- In2GaAs3 in Cmc21: r²SCAN E$_{form}$ -0.39 eV atom⁻¹
- AgPtCuAl in Pmmm: SCAN (remark: doubtful: it includes the strain energy of another functional's geometry) E$_{form}$ -0.46 eV atom⁻¹
- Na2ScO6Br in R-3: r²SCAN E$_{form}$ -1.33 eV atom⁻¹
- GaGeO$_3$ in P$\bar{3}$1m, #162: r²SCAN E$_{form}$ -1.80 eV atom⁻¹
- LiCuTe in F$\bar{4}$3m, #216: r²SCAN E$_{form}$ -0.58 eV atom⁻¹
- Dy$_2$O$_2$Se in P$\bar{3}$m1, #164: MACE-MPA-0 (machine-learned potential) E$_{form}$ -3.24 eV atom⁻¹
- InGaB2As3Sb in Cm: r2SCAN-L (remark: doubtful: it includes the strain energy of another functional's geometry) E$_{form}$ 0.06 eV atom⁻¹
- BaMo$_2$O$_4$ in Imma, #74: r²SCAN E$_{form}$ -2.04 eV atom⁻¹
- ScGaAl$_2$N$_4$ in P2/m, #10: PET-OMAD-S (machine-learned potential) E$_{form}$ -1.21 eV atom⁻¹
- Ta$_2$NbWC$_2$ in P3m1, #156: r²SCAN E$_{form}$ -0.54 eV atom⁻¹
- Cd$_4$HgZnTe$_6$ in P3m1, #156: LDA (remark: doubtful: it includes the strain energy of another functional's geometry) E$_{form}$ -0.29 eV atom⁻¹
- Zr4Zn3AgIn4 in Imm2: PET-MAD-S 1.6 (machine-learned potential) E$_{form}$ -0.32 eV atom⁻¹
- BaLaZnIn$_3$ in P3m1, #156: r2SCAN+SOC E$_{form}$ -0.59 eV atom⁻¹
- CdZn$_3$S$_3$Se in Pmm2, #25: PBEsol+D3(BJ)-ATM E$_{form}$ -0.75 eV atom⁻¹
- Rb3NaLiI5 in Imm2: r²SCAN E$_{form}$ -1.70 eV atom⁻¹
- MgZn2WO6 in R3: HSE06 E$_{form}$ -2.02 eV atom⁻¹